B2SO6 (I-42m, No. 121), (1 1 2) facet by r²SCAN+rVV10 => specific surface energy 0.2 J/m^2
YbCl2 (P-3m1, No. 164), (01-13) facet by r²SCAN+rVV10 (remark: perhaps lowered by a distortion) => specific surface energy 0.3 J/m^2
Hf5Sn4 (P63/mcm, No. 193), (11-22) facet by r²SCAN => specific surface energy 1.4 J/m^2
BiSe (Cmcm, No. 63), (1 5 0) facet by r²SCAN+D4 (remark: perhaps lowered by a distortion) => specific surface energy 0.2 J/m^2
Cd4ZnSe5 (R3m), (11-23) surface by r²SCAN+rVV10 => specific surface energy 0.6 J/m^2
HfTi3S6 (R-3, No. 148), (11-20) facet by r²SCAN+rVV10 => specific surface energy 1.0 J/m^2
Mn5Si (C2/m, No. 12), (1 0 0) facet by r²SCAN => specific surface energy 1.9 J/m^2
MnNi2Al3 (P-3m1, No. 164), (11-21) facet by r²SCAN => specific surface energy 1.8 J/m^2
La2Th2O7 (Fd-3m, No. 227), (3 3 1) facet, different surface termination by r²SCAN+rVV10 => specific surface energy 1.0 J/m^2
NdAl3C3 (R3m, No. 160), (0001) facet by r²SCAN+rVV10 (remark: may be polar) => specific surface energy 1.8 J/m^2
B2 HfCo (Pm-3m), (210) surface by r²SCAN => specific surface energy 2.5 J/m^2
Hf2O2SeS (P21, No. 4), (1 1 -1) facet by r²SCAN => specific surface energy 0.8 J/m^2
ScNi3Cu2 (R3m, No. 160), (01-15) facet, non-spin-polarized by r²SCAN => specific surface energy 2.1 J/m^2
ScNi4Si (Cmmm, No. 65), (1 3 1) facet, non-spin-polarized by r²SCAN => specific surface energy 2.1 J/m^2
Ir5Si4 (P2/m), (100) surface by r²SCAN => specific surface energy 1.5 J/m^2
VReN3 (Cmcm, No. 63), (0 0 1) facet by r²SCAN => specific surface energy 1.7 J/m^2
RuC53 (F-43m, No. 216), (1 1 0) facet by r²SCAN => specific surface energy 3.9 J/m^2
(NH4)2CsAgZn4F12 (Pm, No. 6), (0 2 1) facet by r²SCAN => specific surface energy 0.5 J/m^2
Mn2Ni3Si (P63/mmc, No. 194), (11-22) facet by r²SCAN => specific surface energy 2.2 J/m^2
V9Mn8Fe2 (I4/mmm, No. 139), (1 1 6) facet by r²SCAN => specific surface energy 2.5 J/m^2
BaZn(CN2)2 (I-42d, No. 122), (1 0 3) facet by r²SCAN (remark: may be polar) => specific surface energy 0.8 J/m^2
Ti2Al5Ge (Cmmm, No. 65), (1 1 0) facet by r²SCAN => specific surface energy 1.4 J/m^2
SrB2C2 (I4/mcm), (105) surface by r²SCAN (remark: may be polar) => specific surface energy 1.4 J/m^2
CoAlGeO5 (P-1, No. 2), (1 -2 0) facet, non-spin-polarized by r²SCAN => specific surface energy 1.7 J/m^2
ScHfFe4 (F-43m), (111) surface by r²SCAN => specific surface energy 2.3 J/m^2
Lu12Zr11PO41N (P1, No. 1), (3 1 2) facet by r²SCAN => specific surface energy 1.0 J/m^2
Tl2Sn2S5 (C2/c, No. 15), (0 2 1) facet by r²SCAN+rVV10 => specific surface energy 0.3 J/m^2
WNiB (Pnma, No. 62), (1 1 2) facet, non-spin-polarized by r²SCAN => specific surface energy 3.1 J/m^2
Ag2In2SiS6 (Cc), (111) surface by r²SCAN+rVV10 => specific surface energy 0.5 J/m^2
AuReN2 (P63/mmc), (10-11) surface by GGA-PBEsol => specific surface energy 2.2 J/m^2
InZr3S6 (R-3), (0001) surface by r²SCAN+rVV10 => specific surface energy 0.1 J/m^2
LiCu5Nb2S8 (I-4m2, No. 119), (1 0 3) facet by r²SCAN (remark: may be polar) => specific surface energy 0.6 J/m^2